CuBaAsS$_{4}$ (I-4, No. 82) | r2SCAN+D3(BJ)-ATM | average high-frequency dielectric constant 6.307 | n$_{avg}$ (long-wavelength limit, mean over directions) 2.511
Co$_{5}$Cr (Cm, No. 8), (010) surface plane, slab thickness = 6.2 Å | optB88-vdW (remark: doubtful) | calculated E$_{g}$ 0.0 eV
Al$_{2}$Ti (Pmmn, No. 59), neutral Al-on-Ti antisite, 24-atom supercell, Al-rich conditions | DFT-LDA (remark: doubtful: it includes the strain energy of another functional's geometry) | E$_{f}$ -0.4 eV
CaBi (P4/mmm), (110) surface, 13.1 Å film | HSE06 hybrid DFT | mean density of states in a window of roughly ±0.2 eV centred on E$_{F}$ 0.378 states/eV per atom
Ga$_{2}$Cu$_{2}$Y (P4/nmm, No. 129), neutral vacancy on the Ga sublattice (5-fold site), supercell of 30 atoms | DFT (PBEsol) | mean density of states in a window of roughly ±0.4 eV centred on E$_{F}$ 0.515 states/eV per atom
ZrAg5 (C2/m), (100) surface, 13.1 Å film | SCAN+rVV10 | workfunction 4.5 eV
Sc4ZrNi5 (P4/mmm), (110) surface, 8.8 Å film | DFT (PBEsol) | mean density of states in a window of roughly ±0.2 eV centred on E$_{F}$ 0.745 states/eV per atom
Rh$_{2}$NbCa (P4/mmm, No. 123), (110) surface plane, slab thickness = 11.1 Å | rev-vdW-DF2 | calculated E$_{g}$ 0.0 eV
Ga$_{4}$NiPd$_{3}$ (R3, No. 146) | mBEEF | mean density of states in a window of roughly ±0.4 eV centred on E$_{F}$ 0.308 states/eV per atom
AlB2-type TaB2 (P6/mmm) | r2SCAN+SOC | calculated E$_{g}$ 0.0 eV; vs expt.: band gap 0 eV (metallic, no gap)
PdW15 (Cmmm), middle pair | vdW-DF3-opt1 (remark: doubtful: it includes the strain energy of another functional's geometry) | energy change ΔE on forming the pair from isolated defects -0.114 eV
Cd3SSeTe (Cc, no. 9) | MS1 | calculated widest band gap in the vicinity of the Fermi level 1.019 eV | calculated energy of the lowest unoccupied state relative to the highest occupied state 1.019 eV
LaSrSi$_{3}$ (Cmcm, No. 63), neutral vacancy on the Si sublattice (site 2 of 3), relative to the pure elements, supercell of 30 atoms | r2SCAN+SOC (remark: doubtful: it includes the strain energy of another functional's geometry) | E$_{f}$ 0.1 eV
In$_{6}$TeS$_{2}$Se$_{3}$ (Cm, No. 8), neutral vacancy on the In sublattice (site 2 of 6), relative to the pure elements, supercell of 36 atoms | rVV10 | E$_{f}$ 2.2 eV
ScSH (P-6m2, No. 187), (11-20) surface plane, slab thickness = 6.9 Å | HSE03 | ionisation energy 5.7 eV
Nb$_{3}$Ti$_{3}$Ge$_{2}$Si (P-62m, No. 189), (10-10) surface plane, slab thickness = 11.8 Å | DFT (PBEsol) | E$_{surf}$ 2.4 J m-2